| Crystal | Symmetry | Case | Theory | Remark | Result |
|---|---|---|---|---|---|
| pristine tantalum (110) substrate | - | Al atom (in CH3Al; bonded to C, and to 4 Ta of the surface) of the adsorbed product of the step AlMe2* → AlMe* + Me* (earlier: AlMe3 monomer dissociates at its bond to Me), coverage = 0.81/nm2 | r2SCAN+rVV10 | the product may have lower forms | Al-C bond distance 1.96 angstrom; closest Al–Ta contact distance to the surface 2.68 angstrom; distance from Al to the farthest surface Ta atom bonded to it 3.24 angstrom; Δz above the uppermost heavy atom of the adsorbate-free surface 2.2 angstrom |
| In-Zn-O in the amorphous phase (In:Zn at. ratio 1:5) | - | O atom (bonded to 1 In and 3 Zn; 3.76 Å from the defect) at interstitial H (charge -1; as a hydroxyl; nearest metals Zn at 2.4 Å, Zn at 2.4 Å, Zn at 2.5 Å, Zn at 2.6 Å and Zn at 2.6 Å) | LAK on r2SCAN geometries | such values missed their lab check; a learned potential made the glass; it may ionize in a larger cell; metals trap two of the electrons, and in HSE06 such forms are almost never as stable as charge +1; includes a lasting rearrangement of the glass | ¹⁷O NMR quadrupolar coupling parameter C_Q -2.80 MHz |
| a-InGaZnO (In:Ga:Zn = 10:1:1) | - | O atom (bonded to 2 In and 1 Ga; 3.47 Å from the defect) at an O vacancy holding one H (charge -1; as H on metal; the missing O was bonded to 3 In and 1 Ga; nearest metals In at 1.8 Å, Ga at 1.9 Å, In at 2.4 Å, In at 2.8 Å and In at 3.4 Å) | DFT-r2SCAN | not checked against measurements; a learned potential made the glass; it may ionize in a larger cell; metals trap two of the electrons, and in HSE06 such forms are almost never as stable as charge +1; without the cell's charged background, about 0.2 eV higher per unit of positive charge; with the core hole its sign may differ | O 1s binding energy shift in the initial-state approximation, relative to the O mean in the pristine film -0.02 eV; initial-state ΔBE(O 1s) vs. the same atom without the defect -0.30 eV |
| interstitial hydrogen near the interface of a HfO₂ layer on Ga-terminated GaAs(001) | - | 5.4 Å into the GaAs from interface 2, the lower cation-terminated (001) face of GaAs against HfO2, bonded to 1 As + 1 Ga at charge +1, bonded to 1 Ga at charge -1 | DFT-HSE06 | one site in one model; a metastable level; this method missed its lab check | +1/0 trap level above the GaAs valence band edge 1.19 eV; trap depth below the GaAs conduction band edge, +1/0 transition 0.06 eV; (+1/0) charge transition level above the VBM of amorphous HfO₂ 3.41 eV; (+1/0) charge transition level below the CBM of amorphous HfO₂ 2.14 eV |
| a-InGaZnO (In:Ga:Zn = 1:2:1) | - | O atom (bonded to 2 Ga and 1 Zn; 2.74 Å from the defect) at an O vacancy holding one H (charge +1; as H on metal; the missing O was bonded to 1 In and 2 Ga; nearest metals Ga at 1.7 Å, In at 2.7 Å, Ga at 2.9 Å, Ga at 3.0 Å and Zn at 3.1 Å) | DFT-r2SCAN | not checked against measurements; a learned potential made the glass; without the cell's charged background, about 0.2 eV higher per unit of positive charge; with the core hole its sign may differ | O 1s binding energy shift in the initial-state approximation, relative to the O mean in the pristine film -0.06 eV; initial-state ΔBE(O 1s) vs. the same atom without the defect -0.03 eV |
| Ga-Zn-O in the amorphous phase (Ga:Zn at. ratio 1:1) | - | Zn atom (bonded to 5 O at 1.97 to 2.22 Å), pristine structure from quench run 4 | DFT-r2SCAN | such values missed their lab check; a learned potential made the glass | ⁶⁷Zn NMR quadrupolar coupling parameter C_Q -14.0 MHz; electric field gradient asymmetry parameter 0.75 |
| Al(CH₂CHCH₂)Cl₂ surface species on a Ni₂Al₃(101̄1) slab with aluminum termination | - | - | r2SCAN+rVV10//rev-vdW-DF2 | the same calculation in rev-vdW-DF2 missed its lab check | adsorption energy, with more negative values meaning stronger binding -2.90 eV; formation energy (reference phases: Al(s), CH₄(g), HCl(g), H₂(g)) -1.35 eV |
| In-Ga-O in the amorphous phase (In:Ga at. ratio 1:2) | - | O atom (neighbours Ga at 1.80 Å (which has 4 O), Ga at 1.86 Å (4 O), In at 2.22 Å (5 O)), pristine, quenched model 8, 1 eV broadening, energies calibrated against the measured ZnO peak | r2SCAN with half a core hole | not checked against measurements; a learned potential made the glass | X-ray absorption cross-section σ at O K-edge peak 1 of 2 0.83 Mb; cross section at the 2nd of 2 maxima in the O K-edge NEXAFS 1.27 Mb |
| Cr at the Cu/TiN coincidence phase boundary with (111) planes facing each other and N-terminated TiN | - | one impurity atom per 0.66 nm², near-coincidence match of 4:3 surface cells, in-plane rotation 30°, misfit accommodated by straining TiN -2.4% and -2.4% | RPBE | not checked against measurements; an idealized interface, with no sites tried inside the TiN; the two sides sheared, so it depends on the coverage | E_seg at the most favorable segregation site, relative to a substitutional site in bulk Cu (negative if bound) -1.30 eV |
| bixbyite (Ia-3) Y₂O₃ with a hydroxylated (111) face carrying bridging OH at an areal density of 3.1 nm⁻² | - | surface O atom (bonded to H and 3 Y; donating an H bond to O; 0.6 Å below the adsorbate-free surface's top heavy atom) beside reacted EtOH (split into C2H5O (on Y) and H (on O)), coverage = 0.52/nm2 | HSE06 ΔSCF on r2SCAN+rVV10 geometries | its lab check passed, but had no case like this; other products may be lower | O 1s BE (vs. E_vac of the adsorbate-free surface, one-point calibration to experiment) 535.21 eV; O 1s CLS relative to the substrate component 2.40 eV |
| the reaction SiH2I2* → SiHI2* + H* on Si-terminated tetragonal MoSi2(112) precovered with 4.0 N(CH3)2 per nm² | - | 1.24 nm² cell | rev-vdW-DF2 | not checked against measurements; the surface itself rearranges | reaction energy for separately adsorbed reactants and products -0.07 eV |
| one H2 molecule on free-standing pristine monolayer 1H-MoS2 | - | - | r2SCAN+rVV10 | r2SCAN+rVV10 missed its lab check on the few such cases measured | physisorption binding energy Eb (negative for a bound state) -0.034 eV |
| amorphous Ga-Zn oxide (Ga:Zn = 1:2) | - | Zn atom (with a share of the trapped electrons; neighbours O at 1.98, 2.04 and 2.23 Å; nearest metal Zn at 2.34 Å; 4.12 Å from the defect) at interstitial H (charge -1; as a hydroxyl; nearest metals Zn at 2.2 Å, Zn at 2.4 Å, Zn at 2.4 Å, Zn at 2.4 Å and Zn at 2.7 Å) | HSE06 ΔSCF on r2SCAN geometries | not checked against measurements; a learned potential made the glass; metals trap two of the electrons, and in HSE06 such forms are almost never as stable as charge +1; includes a lasting rearrangement of the glass; without the cell's charged background, about 0.2 eV higher per unit of positive charge | Zn 2p core-level binding energy shift relative to the Zn average in the defect-free film -0.60 eV |
| cubic copper | #225 | brittle cleavage along a (111) sheet of Ag solutes occupying Cu lattice sites, silver sheet concentration 9.04/nm², equivalent to 1 in every 2 primitive planar cells, neutral supercell, split at an interlayer distance of 2.06 Å | DFT-r2SCAN | - | rigid decohesion energy at an opening of 0.25 Å 0.229 J/m^2; rigid decohesion energy at an opening of 0.45 Å 0.566 J/m^2; rigid decohesion energy at an opening of 0.65 Å 0.916 J/m^2; rigid decohesion energy at an opening of 0.9 Å 1.309 J/m^2; rigid decohesion energy at an opening of 1.4 Å 1.880 J/m^2; rigid decohesion energy at an opening of 2.2 Å 2.338 J/m^2 |
| a single W adatom at a B step (with a triangular microfacet) of Os(0001) | - | - | RPBE | - | step-foot site energy referenced to the terrace -0.656 eV |
| surface reaction CH₃Br* → CH₃* + Br* over ZrSi₂(021), Si-terminated, axes c < a < b | - | - | optB88-vdW//rev-vdW-DF2 | the same calculation in rev-vdW-DF2 missed its lab check | transition-state energy relative to the adsorbed reactant 0.69 eV; transition-state energy relative to the gas-phase reactant 0.08 eV |
| F-terminated α-Al₂O₃(0001) (15.3 F/nm²) | - | ligand transfer F* + AlCl(CH3)2 → CH3* + AlFCl(CH3), which hands CH3 to a top Al atom (originally bonded to 3 O and 3 F; already with 2 CH3 in place of as many F), A = 1.37 nm² per surface cell | RPBE//r2SCAN+rVV10 | not checked against measurements | binding energy of the reactant on the surface before reaction (negative if bound) 0.21 eV |
| amorphous Ga-Zn oxide (Ga:Zn = 5:1) | - | O atom (bonded to 3 Ga; 3.45 Å from the defect) at interstitial H (charge -1; as a hydroxyl; nearest metals Zn at 2.5 Å, Ga at 2.5 Å, Ga at 2.6 Å, Ga at 2.6 Å and Ga at 2.8 Å) | DFT-r2SCAN | such values missed their lab check; a learned potential made the glass; metals trap two of the electrons | ¹⁷O NMR quadrupolar coupling parameter C_Q 5.46 MHz; electric field gradient asymmetry parameter 0.54 |
| monoclinic zirconium oxide | #14 | Ta on the Zr site adjacent to H at an interstitial site, charge -1, spin 1/2, about C1 symmetry, nucleus: Ta with 1 H at 1.81 Å and 7 O at 2.07 to 2.32 Å, part of the defect and with the most spin | DD-PBE0 on HSE06 geometries | - | site spin magnetisation (Voronoi-cell integration) 0.664 electrons |
| α-AlF₃(011̄2) with one extra AlF₃ formula unit | - | ligand transfer F* + TiCl4 → Cl* + TiFCl3, which hands Cl to the added Al atom (originally bonded to 5 F; already with 2 Cl in place of as many F), A = 1.92 nm² per surface cell | RPBE//r2SCAN+rVV10 | not checked against measurements; other bonds change too | reaction energy from the separated reactants to the adsorbed products, before desorption 0.15 eV |
| a single Na adatom on Pt(111) | - | - | RPBE | the same calculation in r2SCAN+rVV10 missed its lab check on barriers | adatom migration barrier for hopping in the most favourable direction 0.025 eV |
| RhCl(PF₃)₂* → RhCl(PF₃)* + PF₃* on CH₃-precovered Rh(211) (7.9 CH₃/nm²) | - | lateral cell area: 1.78 nm² | harmonic transition-state theory on rev-vdW-DF2 | this method missed its lab check on clean surfaces' barriers; the layer rearranges into a higher form than its reference, and a lower one may exist; the search may have missed a lower arrangement of the layer; only an estimate, as no saddle converged; may be too fast, as any rise to the separated fragments isn't counted | log10 of the reactive sticking probability at 300 °C, assuming no blocking by the layer -0.3 |
| monoclinic hafnium dioxide | - | Nb on the Hf site adjacent to an O monovacancy, charge -1, spin 1, on the O site with 4 Hf at a mean 2.20 Å, about C1 symmetry, nucleus: Hf with 7 O at 2.04 to 2.28 Å, 3.32 Å from the atom with the most spin | PBEsol on HSE06 geometries | hardly checked against measurements for such a metal; the isotropic part lacks core polarization | A_iso(¹⁷⁷Hf) 6.07 MHz; ¹⁷⁷Hf anisotropic hyperfine parameter b (A∥ = a + 2b) -0.25 MHz |
| Al/Ru-terminated RuAl(110) with adsorbed AlCl₃ | - | - | rev-vdW-DF2 | this method missed its lab check on binding energies | Gibbs free energy change on adsorption (harmonic) at 200 °C and 10 Pa -1.05 eV; Gibbs free energy change on adsorption (harmonic) at 300 °C and 10 Pa -0.80 eV; Gibbs free energy change on adsorption (harmonic) at 400 °C and 10 Pa -0.56 eV |
| oxidative addition Ir(CH₂CHCH₂)(CO)₂(g) + SiH₄(g) → IrH(CH₂CHCH₂)(SiH₃)(CO)₂(g) | - | - | r2SCAN-D4//ωB97X-D3(BJ) | the same calculation in ωB97M-V missed its lab check on transition metals' reaction enthalpies | enthalpy of reaction at 298 K -72.6 kJ/mol |
| cubic magnesia | #225 | Al on the Mg site adjacent to N on the O site, defect charge of 0 | DFT-r2SCAN | such values missed their lab check, which had only other elements; the frozen core may make Mg's shifts 10 to 20% too large | initial-state Mg 2p BE shift vs. the perfect crystal (avg. of 4 atoms, 2.3 Å from defect center) -0.43 eV; Mg 2p initial-state CLS (binding-energy scale, perfect-crystal reference) of one atom at a distance of 3.1 Å from the defect centre -0.25 eV; initial-state Mg 2p BE shift vs. the perfect crystal (avg. of 4 atoms, 3.2 Å from defect center) 0.05 eV |
| H interstitial close to the Ge(110)/GeO₂ interface | - | within amorphous GeO₂, 1.3 Å off interface 2, attached to 1 O in charge state q = +1, to 1 O in charge state q = -1 | DFT-HSE06 | one site in one model; a metastable level; its rebonding leaves an atom further out short of a bond; the H stays a proton, with its electrons on the stack's own atoms; its depth differs with its charge; this method missed its lab check; includes rebonding | unrelaxed charge transition level (0 → -1, initial-state geometry) with respect to the valence band top of Ge 0.96 eV; Franck-Condon relaxation energy in charge state -1 after the vertical transition from 0 0.39 eV; mass-weighted atomic displacement on charge capture or emission, ΔQ (0/-1) 16.5 amu^½ Å |
| gaseous SeH(NHtBu) | - | name: (tert-butylamido)hydridoselenium | PBE0-D3(BJ)//ωB97X-D3(BJ) | not checked against measurements | ionization energy without geometry relaxation 8.75 eV; adiabatic electron affinity (optimised anion fragmented but still loosely held together) 0.43 eV; VDE (fragmented anion, loosely held together) 2.57 eV |
| tetragonal strontium titanium oxide | #140 | Cu on the Ti site, total magnetic moment 0 μB for q = +1 and 1 μB for q = 0 | HISS | depends on the cell's size; the host itself traps this carrier about as well; may include a distortion of the host itself; this method missed its lab check | trap level Et − Ev (+/0) 0.80 eV; donor ionization energy (+/0) 3.25 eV |
| wurtzite gallium(III) nitride | - | Cd on the Ga site adjacent to Zn on the Ga site, charge 0, spin 1, about C1 symmetry, nucleus: Ga with 4 N at 1.93 to 1.95 Å, 1.93 Å from the atom with the most spin, mean of 2 alike | r2SCAN on HSE06 geometries | - | site spin magnetisation (Voronoi-cell integration) -0.003 electrons |
| gaseous Ru(CH3N(CH3)NH)F4 | - | - | PW6B95-D3(BJ)//ωB97X-D3(BJ) | the quartet is spin-contaminated, so the true gap may be twice this; spin-contaminated; a ground state's spin is unsure | energy of the quartet relative to the doublet 13.5 kJ/mol |
| amorphous phase of TiSi₂O₆ | - | one H2O molecule, at one cell's bottleneck, in a ring of 3 Ti, 6 Si and 9 O atoms, centred 2.05 Å from the nearest atom of the undisturbed glass, closest contact H to O 1.85 Å, at the transition state | r2SCAN+rVV10 | a learned potential made the glass; bonds of the glass change; a lower path may be missing | 7th highest harmonic frequency of the guest (host atoms fixed) 260 cm-1; 8th highest harmonic frequency of the guest (host atoms fixed) 180 cm-1 |